AlGa3S6 (Cm) was studied in r²SCAN+D3(BJ) (remark: doubtful: it includes the strain energy of another functional's geometry), where its formation energy referenced to the I41md phases of Ga2S3 and Al2S3 equals 1.663 meV atom⁻¹.